DFT results

At the r2SCAN level, a freestanding 1.3-nm-thick (0001)-oriented thin film of TaN (space group #187) (thickness 9 atomic layers, two Ta-terminated surfaces, plus an ordered top-side N adlayer, areal density 6.7 at./nm², T = 300 K, I ∥ [11̄00]) (remark: not checked against measurements; a slightly lower magnetic state may exist) shows a conductance per unit width in the ballistic limit (Fermi energy shifted by -0.2 eV) of 8.08 G₀/nm, a conductance per unit width in the ballistic limit (Fermi energy shifted by -0.1 eV) of 7.69 G₀/nm, a conductance per unit width in the ballistic limit (Fermi energy shifted by +0.1 eV) of 6.31 G₀/nm and a conductance per unit width in the ballistic limit (Fermi energy shifted by +0.2 eV) of 5.76 G₀/nm.
According to r2SCAN, a freestanding 0.66-nm-thick (0001)-oriented thin film of TaSi₂ (space group #180) (conduction along [112̄0] at 300 K, 3 atomic planes thick) (remark: not checked against measurements) has a conductance per unit width in the ballistic limit (Fermi energy shifted by -0.2 eV) of 7.19 G₀/nm, a conductance per unit width in the ballistic limit (Fermi energy shifted by -0.1 eV) of 7.25 G₀/nm, a conductance per unit width in the ballistic limit (Fermi energy shifted by +0.1 eV) of 5.43 G₀/nm and a conductance per unit width in the ballistic limit (Fermi energy shifted by +0.2 eV) of 5.14 G₀/nm.
According to RPBE on rescaled r2SCAN geometries, a freestanding 1.12-nm-thick (111)-oriented thin film of AlRu (space group #221) (thickness 13 atomic layers, two Al-terminated surfaces, plus an ordered top-side O adlayer, areal density 6.5 at./nm², T = 300 K, I ∥ [101̄]) (remark: not checked against measurements) has a conductance per unit width in the ballistic limit (Fermi energy shifted by -0.2 eV) of 12.0 G₀/nm, a conductance per unit width in the ballistic limit (Fermi energy shifted by -0.1 eV) of 11.4 G₀/nm, a conductance per unit width in the ballistic limit (Fermi energy shifted by +0.1 eV) of 9.73 G₀/nm and a conductance per unit width in the ballistic limit (Fermi energy shifted by +0.2 eV) of 8.57 G₀/nm.
At the RPBE on rescaled r2SCAN geometries level, a freestanding 0.44-nm-thick (101̄0)-oriented thin film of Al₃Pd₂ (space group #164) (4 atomic planes, both outermost planes Al, [0001] transport at 300 K) (remark: not checked against measurements) shows a conductance per unit width in the ballistic limit (Fermi energy shifted by -0.2 eV) of 1.18 G₀/nm, a conductance per unit width in the ballistic limit (Fermi energy shifted by -0.1 eV) of 0.955 G₀/nm, a conductance per unit width in the ballistic limit (Fermi energy shifted by +0.1 eV) of 1.74 G₀/nm and a conductance per unit width in the ballistic limit (Fermi energy shifted by +0.2 eV) of 1.84 G₀/nm.
At the PBEsol on rescaled r2SCAN geometries level, a freestanding 1.13-nm-thick (112̄0)-oriented thin film of MoP (space group #187) (7 atomic planes, ordered array of 5.6 F adatoms per nm² on the upper surface, at 300 K, current flow in the [0001] direction) (remark: not checked against measurements; functionals differ widely on its moments) shows a conductance per unit width in the ballistic limit (Fermi energy shifted by -0.2 eV) of 9.00 G₀/nm, a conductance per unit width in the ballistic limit (Fermi energy shifted by -0.1 eV) of 7.74 G₀/nm, a conductance per unit width in the ballistic limit (Fermi energy shifted by +0.1 eV) of 8.82 G₀/nm and a conductance per unit width in the ballistic limit (Fermi energy shifted by +0.2 eV) of 6.96 G₀/nm.
According to PBEsol on rescaled r2SCAN geometries, a freestanding 0.56-nm-thick (100)-oriented thin film of PdSi (space group #62) (atomic layers: 8, termination: Si on Pd (both faces), unrelaxed first interlayer spacing: 0.97 Å, temperature: 300 K, current direction: [010]) (remark: not checked against measurements) has a ballistic conductance per unit width of 3.62 G₀/nm, a ballistic electrical conductance divided by cross-section area of 0.505 ×10¹⁵ S/m², a (G_bal/A)/(G_bal/A)_bulk of 1.01 and an electrical conductivity normalized to the bulk value for the same constant relaxation time of 0.578.
At the PBEsol on rescaled r2SCAN geometries level, a freestanding 3.08-nm-thick (001)-oriented thin film of Pt₂Si (space group #139) (21 atomic planes, both outermost planes Si, [110] transport at 300 K) (remark: not checked against measurements) shows a conductance per unit width in the ballistic limit (Fermi energy shifted by -0.2 eV) of 16.5 G₀/nm, a conductance per unit width in the ballistic limit (Fermi energy shifted by -0.1 eV) of 15.3 G₀/nm, a conductance per unit width in the ballistic limit (Fermi energy shifted by +0.1 eV) of 14.6 G₀/nm and a conductance per unit width in the ballistic limit (Fermi energy shifted by +0.2 eV) of 14.1 G₀/nm.
At the RPBE on rescaled r2SCAN geometries level, a free-standing 1.69 nm thick (110) film of Al2Sc (space group Fd-3m) (13 atomic layers, both faces Al-terminated, 300 K, current along [1-10]) (remark: not checked against measurements) shows a conductance per unit width in the ballistic limit (Fermi energy shifted by -0.2 eV) of 11.7 G₀/nm, a conductance per unit width in the ballistic limit (Fermi energy shifted by -0.1 eV) of 10.6 G₀/nm, a conductance per unit width in the ballistic limit (Fermi energy shifted by +0.1 eV) of 8.85 G₀/nm and a conductance per unit width in the ballistic limit (Fermi energy shifted by +0.2 eV) of 8.15 G₀/nm.
According to RPBE on rescaled r2SCAN geometries, a freestanding 2.35-nm-thick (112)-oriented thin film of HfAl₃ (space group #139) (D0_22, 10 atomic layers thick, T = 300 K, transport along [111̄]) (remark: not checked against measurements) has a conductance per unit width in the ballistic limit (Fermi energy shifted by -0.2 eV) of 10.9 G₀/nm, a conductance per unit width in the ballistic limit (Fermi energy shifted by -0.1 eV) of 10.9 G₀/nm, a conductance per unit width in the ballistic limit (Fermi energy shifted by +0.1 eV) of 10.0 G₀/nm and a conductance per unit width in the ballistic limit (Fermi energy shifted by +0.2 eV) of 9.08 G₀/nm.
At the r2SCAN level, a freestanding 0.46-nm-thick (111)-oriented thin film of Mo (space group #229) (conduction along [101̄] at 300 K, 5 atomic planes thick) (remark: not checked against measurements; very sensitive to the Fermi level) shows a ballistic conductance per unit width of 1.35 G₀/nm, a ballistic electrical conductance divided by cross-section area of 0.230 ×10¹⁵ S/m², a (G_bal/A)/(G_bal/A)_bulk of 0.200 and an electrical conductivity normalized to the bulk value for the same constant relaxation time of 0.0541.
According to RPBE on rescaled r2SCAN geometries, a freestanding 1.14-nm-thick (100)-oriented thin film of Rh (space group #225) (6 atomic planes, ordered array of 6.9 Cl adatoms per nm² on the upper surface, at 300 K, current flow in the [001] direction) (remark: not checked against measurements; functionals differ widely on its moments) has a conductance per unit width in the ballistic limit (Fermi energy shifted by -0.2 eV) of 21.0 G₀/nm, a conductance per unit width in the ballistic limit (Fermi energy shifted by -0.1 eV) of 19.9 G₀/nm, a conductance per unit width in the ballistic limit (Fermi energy shifted by +0.1 eV) of 21.9 G₀/nm and a conductance per unit width in the ballistic limit (Fermi energy shifted by +0.2 eV) of 20.9 G₀/nm.
At the r2SCAN level, a free-standing 2.94 nm thick (110) film of MoSi2 (space group I4/mmm) (13 atomic layers, with 5.6 N atoms/nm² adsorbed in an ordered layer on the top face, 300 K, current along [1-10]) (remark: not checked against measurements) shows a ballistic conductance per unit width of 5.88 G₀/nm, a ballistic electrical conductance divided by cross-section area of 0.155 ×10¹⁵ S/m², a (G_bal/A)/(G_bal/A)_bulk of 1.37, an electrical conductivity normalized to the bulk value for the same constant relaxation time of 0.811 and a ballistic conductance ratio G/G_clean (same crystallographic direction) of 0.730.